| crystal | method | remark | Rh-Cl distance (reacting bond in the first reactant) [Å] | Rh-Cl Mayer bond order (reacting bond in the first reactant) | Hirshfeld charge on the Rh in the first reactant [e] |
|---|---|---|---|---|---|
| vapor-phase ligand metathesis of RhCl3 with AlI3 giving RhCl2I and AlClI2 | ωB97X-D3(BJ) | a ground state's spin is unsure | 2.16 | 1.09 | 0.47 |